According to r2SCAN on r2SCAN+rVV10 geometries, a surface Ir atom (bonded to 9 Ir, and to O of the adsorbate; 1.2 Å below the adsorbate-free surface's top heavy atom) beside intact adsorbed acetone on Ir(111)-(2×2) with 0.25 ML of O in fcc sites (coverage 0.98 per nm²) has a Bader charge on Ir in the ground state of 0.16 e and a Bader charge on Ir in the core-hole state, including the charge of the hole of 0.00 e.